r2SCAN+rVV10 predicts that a Pca2_1 HfO₂ (101) slab in vacuum (8 cation layers) (bulk polarization along c, 1×2 supercell, OH⁻ on the positive termination and H⁺ on the negative one, each at a coverage of 1 per 73 Å² cell) (remark: not checked against measurements) has a bulk-normalized polar displacement at the slab center (component along the bulk polarization) of 84 %, a magnitude of the in-plane relative cation–anion displacement in the middle of the slab of 0.190 Å and a polar displacement Δz (cation minus anion) in the central layers of the slab, toward the positive surface of 0.152 Å.
r2SCAN+rVV10 gives wurtzite AlN with Ca on 12.5% of the cation sites and Zr on 12.5% of the cation sites (stress-free, one quasi-random Al36Ca6Zr6N48 cell) a piezoelectrically stiffened longitudinal sound velocity along the c axis of 8.78 km/s.
r2SCAN with a full core hole gives a random O atom in amorphous InGaZnO4 (cooled at 270 K/ps) (defect-free) (remark: such values missed their lab check; a learned potential made the glass) a site-averaged O K-edge XANES onset energy (32 sites, 0.25 Mb cross-section criterion, 1 eV broadening, energy scale aligned with the measured ZnO peak) of 531.92 eV, an O K-edge onset (σ = 0.25 Mb, 1 eV broadening, calibrated to expt. ZnO peak, min. of 32 sites) of 530.68 eV, an upper end of the range of oxygen K-edge onsets across 32 sites (defined at 0.25 Mb, 1 eV spectral broadening, energy axis calibrated with the measured ZnO peak) of 532.78 eV, a variability (1 SD) of the O K-edge absorption threshold across 32 sites of 0.48 eV, a mean O K-edge leading-edge position at 0.25 Mb for the 5 sites with 2 In and 1 Ga in the first coordination shell (1 eV broadening, calibrated to the experimental ZnO peak position) of 531.68 eV and a mean O K-edge leading-edge position at 0.25 Mb for the 3 sites with 1 In and 2 Ga in the first coordination shell (1 eV broadening, calibrated to the experimental ZnO peak position) of 532.39 eV.
detailed balance with unit sticking on RPBE//rev-vdW-DF2 predicts that adsorbed HCHO on Al/Sc-terminated Al₃Sc(111) (remark: the same calculation in rev-vdW-DF2 missed its lab check on binding energies) has a log10(k_d/s⁻¹) for desorption at 200 °C of 2.8, a log10(k_d/s⁻¹) for desorption at 300 °C of 5.3 and a log10(k_d/s⁻¹) for desorption at 400 °C of 7.0.
LAK on r2SCAN geometries gives an O atom (bonded to 3 In and 1 Ga; 3.48 Å from the defect) at interstitial H (charge -1; as H on metal; nearest metals In at 1.8 Å, In at 2.7 Å, In at 2.7 Å, In at 3.1 Å and In at 3.1 Å) in amorphous 10:1:1 indium-gallium-zinc oxide (remark: such values missed their lab check; a learned potential made the glass; usually not the lowest form at this charge) a ¹⁷O quadrupolar coupling constant C_Q of 1.11 MHz.
HSE06 predicts that N in an interstitial position (Nᵢ) in C (Fd-3m) (charge-state-specific ground-state geometry) has a change in defect formation energy at -1.5% volumetric strain under hydrostatic deformation, charge state +1, Fermi level at the VBM of 430 meV, a change in defect formation energy at +1.5% volumetric strain under hydrostatic deformation, charge state +1, Fermi level at the VBM of -418 meV, a formation energy relative to the unstrained crystal at -2% biaxial strain in the (001) plane, most stable orientation, defect charge +1, Fermi energy at the valence band edge of 457 meV, a formation energy relative to the unstrained crystal at +2% biaxial strain in the (001) plane, most stable orientation, defect charge +1, Fermi energy at the valence band edge of -1240 meV, an E_form(ε = -1%) − E_form(ε = 0), uniaxial σ ∥ [110], q = +1, E_F = E_V, lowest-energy orientation of 112 meV and an E_form(ε = +1%) − E_form(ε = 0), uniaxial σ ∥ [110], q = +1, E_F = E_V, lowest-energy orientation of -310 meV.
r²SCAN predicts that an O atom (bonded to 3 In at 2.13 to 2.18 Å) in amorphous In-Ga-Zn oxide (In:Ga:Zn = 3:1:2) (defect-free, quenched sample 2) (remark: such values missed their lab check; a learned potential made the glass) has a ¹⁷O quadrupolar coupling constant C_Q of 5.97 MHz and a quadrupolar asymmetry parameter η_Q of 0.36.
optB88-vdW//rev-vdW-DF2 gives the elementary step CH₃CH(CH₃)CHC(CH₃)CH₃* + * → CH₃C(CH₃)CHC(CH₃)CH₃* + H* on Ru(10-11) (remark: the same calculation in rev-vdW-DF2 missed its lab check) an energy barrier for the surface reaction from the adsorbed initial state of 0.26 eV and a transition-state energy relative to the gas-phase reactant of -1.21 eV.
r2SCAN+rVV10//rev-vdW-DF2 gives a (101)-oriented surface of Rh2 Si1 (Pnma) (outer planes as cut: Rh/Rh/Si/Si at depths of 0.0/0.2/0.5/1.5 Å, axes: 5.5 × 3.9 × 7.4 Å) (remark: not checked against measurements) a vacuum work function of 4.59 eV.
HSE06 ΔSCF on r2SCAN geometries gives B on Ga's site next to a vacancy of N in wurtzite GaN (P63mc) (charge +1, atom: B with 3 N at 1.53 Å, part of the defect) (remark: such values missed their lab check, which had only other elements) a B 1s core-level shift with respect to B_Ga in the 0 charge state of 0.45 eV.
optB88-vdW//rev-vdW-DF2 gives H₂* + Br* → HBr* + H* on an Si-terminated Mo₃Si(110) slab (remark: the same calculation in rev-vdW-DF2 missed its lab check; the top lies below the separated reactants or products) an E_TS − E_IS, with the reactants adsorbed separately as the initial state of 1.14 eV.
transition-state theory on r2SCAN+rVV10 gives the etch step Cl2(g) → Cl (held as an anion, near the surface but with no covalent bond to it) + Cl (on the site's own Si and its neighbour Si), with the surface's Si-Si (the named bond) parted (the first reaction of Cl2 near the Si-Si dimer bond of (*Ge)(*Si)(*SiCl)SiCl; Ge in place of one of the site's Si neighbours) on Si(100)-(2×1), with one Cl on each dimer atom (1.18 nm² cell) (remark: this method missed its lab check on barriers; another bond may react more easily) a log10 of the rate of passing over the activation barrier in s⁻¹ per available site, gas reactant at 1 Torr, 25 °C of -5.9, a log10 of the rate of passing over the activation barrier in s⁻¹ per available site, gas reactant at 1 Torr, 250 °C of -2.3, a log10 of the rate of passing over the activation barrier in s⁻¹ per available site, gas reactant at 1 Torr, 600 °C of -0.3, a log10(k/s⁻¹) from the adsorbed state at 25 °C of 0.9 and a log10(k/s⁻¹) from the adsorbed state at 250 °C of 5.5.
r2SCAN+rVV10 predicts that a Pca2_1 ZrO₂ (101) slab in vacuum (8 cation layers) (polar axis [001], no adsorbates) (remark: not checked against measurements; it may have no barrier to the lower form; only metastable) has an effective coordination number in cation layer 7, counted from the positively polarized surface of 6.0 and an effective coordination number in cation layer 8, counted from the positively polarized surface of 4.8.
ωB97M-V/SMD//B3LYP-D4 with 12 explicit outer waters gives the aqueous half-reaction [RuO2(H2O)4]²⁺ + 2 e⁻ ⇌ [Ru(OH)4(H2O)2] (remark: the method's mean absolute error on like measurements is 0.19 V) a standard electrode potential relative to the standard hydrogen electrode (SHE) of 1.58 V.
HSE06 predicts that Y on Se's site in free-standing monolayer 1T-PtSe2 (remark: the same atoms are lower as another defect; such sites, shapes and spins missed their lab check) has a total magnetic moment (spin only) in charge state -1 of 0.0 Bohr magnetons, a separation between the Y atom and its closest neighbour, Pt, for q = -1 of 2.63 Å and a q_Bader(Y), charge state -1 of 1.79 e.
RPBE predicts that substitutional Ge (Ge(Ni)) in Ni (remark: this method missed its lab check) has a triply degenerate eigenvalue of the elastic dipole tensor (> 0 for dilatation of the crystal) of 2.4 eV.
DD-RSH-CAM gives Zn on Ge's site in alpha-GeSe (Pnma) a r_min(Zn–Se), charge state q = 0 of 2.41 Å, a Zn displacement from the ideal lattice site, charge state 0 of 0.77 Å, a r_min(Zn–Se), charge state q = -2 of 2.61 Å and a Zn displacement from the ideal lattice site, charge state -2 of 0.42 Å.
HSE06-D3(BJ)//r2SCAN+rVV10 gives the etch step (*Si)Si(OH)3 + H2O(g) + H2O(g) → *SiH + H2O(g) + Si(OH)4(g) (H2O breaking the last Si-Si back bond, with a second H2O as the proton's relay; once the site has reacted with 2 H2O) on H/Si₀.₅Ge₀.₅(100)-(2×1) at a coverage of one H on each dimer atom (on the Si atom starting with three Si–O bonds (1.63, 1.64, 1.65 Å) and one Si–Si bond (2.36 Å), rupture of the 2.36 Å bond, 1.22 nm² per cell) (remark: not checked against measurements; one random arrangement of the alloy) an energy of co-adsorption of both molecules prior to reaction (exothermic negative) of -0.95 eV.
r2SCAN+rVV10//rev-vdW-DF2 predicts that Si₃H₈* + F* → SiH₃SiH₂SiH₂* + HF* on Si-terminated NbSi₂(10-12) (remark: not checked against measurements) has a surface reaction energy ΔE, each adsorbate in its own cell of 0.82 eV.
optB88-vdW//rev-vdW-DF2 predicts that the reaction MoCp(CO)* → Mo(Cp)* + CO* on Mo(111) (remark: this method puts whole depositions too far uphill) has a surface reaction energy ΔE, each adsorbate in its own cell of -0.52 eV.
harmonic transition-state theory on r2SCAN+rVV10//rev-vdW-DF2 gives the reaction Al(CH3)2Cl* → Al(CH3)2* + Cl* on Al-terminated θ-CuAl2(001) precovered with 15.7 Al per nm² (surface cell area 1.46 nm²) (remark: the same calculation in rev-vdW-DF2 missed its lab check on clean surfaces' barriers; the surface itself rearranges) a log10 of the rate constant of the forward reaction in s⁻¹ at 200 °C of 9.6, a log10 of the rate constant of the forward reaction in s⁻¹ at 300 °C of 10.3, a log10 of the rate constant of the forward reaction in s⁻¹ at 400 °C of 10.7, a log10 of the site-normalized backward rate constant in s⁻¹ at unit coverages, 300 °C of 10.4 and a reactive sticking coefficient at 300 °C (log10) of 0.0.
ωB97X-D3(BJ) predicts that gaseous C4H2 (name: butadiyne) has a Hirshfeld charge per CH group of 0.04 e and a Hirshfeld charge on each C atom that bears no H of -0.04 e.
r2SCAN+rVV10 predicts that the reaction Hf(NMe2)4 → C8H23HfN4* + H* (by C-H scission; Hf(NMe2)4 = tetrakis(dimethylamido)hafnium) at a full inhibitor layer of CF3COOH (bound by CF3COOH → C2O2F3* + ½ H2; 6.1 per nm²), less one molecule per cell, on Cu (111), bare (1.48 nm² supercell) (remark: not checked against measurements) has a transition-state energy relative to the separated reactants of -0.65 eV, a ΔE‡ (from the adsorbed state) of 0.55 eV and a ΔE, separated reactants → adsorbed products of -1.55 eV.
PBEsol at r2SCAN's lattice gives Ga on Si's site next to P on Si's site in alpha-quartz SiO2 (P3221) (charge 0, C1 symmetry) an average distance between the defect P atom and 4 neighboring O atoms of 1.543 Å.